H2Se adsorbed on TiN(111) with a full monolayer of NH at the next N lattice sites, non-dissociative adsorption, θ = 1.08 nm⁻² | r2SCAN+rVV10 (remark: an idealized termination) | surface distortion energy: 0.03 eV | adsorbate preparation energy: 0.00 eV | interaction energy of the deformed adsorbate and surface: -0.29 eV | nonlocal dispersion contribution to the adsorption energy: -0.15 eV | ΔZPE of adsorption: 0.03 eV | highest harmonic ν̃ of the adsorbate: 2410 1/cm
monoclinic hafnium oxide, Ba_Hf center, spin-polarized, total moment 0 μB at charge state 0 and 1 μB at charge state -1 | HISS (remark: a lower electronic state was found; one charge is never the lowest (negative U); the carrier changes its orbital on the way; the host also self-traps holes; such barriers missed their lab check, and real ones can be far lower) | classical barrier for hole capture at charge state -1 (configuration-coordinate diagram): 0.07 eV | Marcus barrier for valence-band hole capture by the -1 charge state: 0.13 eV
InGaZnO4 in a low-density amorphous state at 5.24 g/cm³, O atom (bonded to 1 In and 2 Ga; 2.88 Å from the defect) at interstitial H (charge -1; as a hydroxyl; nearest metals Ga at 2.4 Å, Zn at 2.8 Å, In at 2.9 Å, Ga at 3.0 Å and Ga at 3.2 Å) | r2SCAN meta-GGA (remark: not checked against measurements; a learned potential made the glass; it may ionize in a larger cell; metals trap two of the electrons, and in HSE06 such forms are almost never as stable as charge +1; includes a lasting rearrangement of the glass; without the cell's charged background, about 0.2 eV higher per unit of positive charge; with the core hole its sign may differ) | O 1s binding energy shift without final-state effects, relative to the O average in the defect-free film: -0.03 eV | initial-state contribution to the O 1s binding energy shift, referenced to the same atom with no defect present: 0.07 eV
ferroelectric Pca21-phase HfO2 with uncompensated V_O (1.56% of O sites), (111) film at 0% biaxial strain, Hf32O63 cell, uniform polarization reversal through the tetragonal structure | r2SCAN+rVV10 (remark: this method missed its lab check; real films switch at far lower fields) | intrinsic Ec from the steepest slope of the path (forward): 19.4 MV/cm | intrinsic coercive field from the maximum slope of the switching path, backward: 19.7 MV/cm
monoclinic zirconia in P21/c, La_Zr center, charge +1, spin 1, about C1 symmetry, nucleus: Zr with 7 O at 2.05 to 2.21 Å, 2.05 Å from the atom with the most spin | DD-PBE0 on HSE06 geometries (remark: a lower, rearranged state exists; the isotropic part lacks core polarization) | ⁹¹Zr anisotropic hyperfine coupling constant b (A∥ = a + 2b): -0.34 MHz
indium phosphide (InP), V_In center, charge -2, spin 1/2, about C3v symmetry, nucleus: P with 3 In at 2.56 Å, with the most spin | HSE06 hybrid DFT (remark: the isotropic part lacks core polarization) | A_iso(³¹P): 319 MHz | anisotropic part of the ³¹P hyperfine tensor, (A∥ − a_iso)/2: 238 MHz
a free-standing (101) film of 6 cation layers cut from tetragonal (P42/nmc) HfO2, indexed on a 3.6 × 3.6 × 5.2 Å cell, bare, doped with 2 La for Hf and 1 O vacancy per 45 Å² cell, dopants in the middle layers | LDA on r2SCAN+rVV10 geometries (remark: not checked against measurements; includes the doped film's leaving its phase) | solution energy E_sol of La from hexagonal La2O3, with release of monoclinic HfO2: -0.481 eV per La | magnitude of the change in the vacuum-level step ΔE_vac due to doping: 0.43 eV
aluminum nitride (AlN), Ge_Al-O_N, lowest-energy configuration for each charge state | DD-r2SCAN (remark: not checked against measurements) | lowest principal elastic dipole moment at charge 0 (positive sign: defect expands the lattice): 3.0 eV | P2 (q = 0), elastic dipole tensor eigenvalue with P1 ≤ P2 ≤ P3 (positive for expansion): 3.1 eV | largest eigenvalue of the defect force-dipole tensor at charge 0 (positive when the defect expands the lattice): 16.3 eV